Computed values

r2SCAN gives the Au3La4Ge(011) surface in Pmm2, orthorhombic (outermost layer half a layer of Au, subsurface La, La and Ge and, on the other side, outermost layer half a layer of Au, subsurface Au, La, La and Au) a mean surface energy of 1.07 J/m² and a mean tensile surface stress averaged over directions of 0.4 N/m.

r2SCAN gives the (100) surface of Sr2Au3GaAl4 in P-4m2 (ending in SrAuGaAl2 over SrAu2Al2 and, on the other side, ending in SrAu2Al2 over SrAuGaAl2) a mean surface energy of 1.00 J/m² and a mean tensile surface stress averaged over directions of 1.1 N/m.

r2SCAN predicts that the hexagonal Ti5Si3(0001) surface (outermost layer Ti3Si3, subsurface 2 Ti and, on the other side, outermost layer 2 Ti, subsurface Ti3Si3) has a mean surface energy of 2.15 J/m² and a mean tensile surface stress averaged over directions of 1.6 N/m.

r2SCAN gives the Ti2Sc2SbAs(103) surface in I4mm, tetragonal (outermost layer Ti, subsurface Sb and, on the other side, outermost layer As, subsurface ScTi) a mean surface energy of 1.51 J/m² and a mean tensile surface stress averaged over directions of 0.7 N/m.

r²SCAN+rVV10 gives the ZrSe5(021) surface in Cmcm, orthorhombic (outermost layer Se, subsurface Se, Zr and Se and, on the other side, outermost layer Se, subsurface Se, Se, Zr, Se and Se) a mean surface energy of 0.34 J/m² and a mean tensile surface stress averaged over directions of 0.3 N/m.

r2SCAN gives the Zn2GeSiAs4(001) surface in I-4, tetragonal (outermost layer half a layer of As, subsurface ZnSi and, on the other side, outermost layer half a layer of As, subsurface ZnGe) a mean surface energy of 0.92 J/m², an empty surface states below conduction bottom of 0.30 eV and a mean tensile surface stress averaged over directions of 1.0 N/m.

r2SCAN gives the (100) surface of L12 MgAg3 in Pm-3m (ending in 2 Ag over MgAg and, on the other side, ending in MgAg over 2 Ag) a mean surface energy of 1.00 J/m² and a mean tensile surface stress averaged over directions of 1.1 N/m.

r2SCAN predicts that the Ni3FeCa2Ge4(001) surface in P-4m2, tetragonal (outermost layer Ni, subsurface 2 Ge and, on the other side, outermost layer Ca, subsurface Ge) has a mean surface energy of 1.39 J/m² and a mean tensile surface stress averaged over directions of 0.7 N/m.